Simulation summary

Mo native oxide (a-MoO3 model, OH density 4.1 nm⁻²) versus a-SiO2 (OH density 4.1 nm⁻²), initial uptake of HfCl4 with no inhibitor, precursor pressure of 10 Pa by transition-state theory on r2SCAN+rVV10 (no better than guessing on published processes) (remark: this method missed its lab check on sticking probabilities; first steps on ideal surfaces, not a film's selectivity; one patch of a glass that a learned potential made; the slab has a lower form; this approach missed its lab check on selectivity) -> log10 of the uptake rate on oxidised Mo over that on SiO2 (150 °C) 0.0, log10 of the uptake rate on oxidised Mo over that on SiO2 (250 °C) -0.1, log10 of the uptake rate on oxidised Mo over that on SiO2 (350 °C) -0.2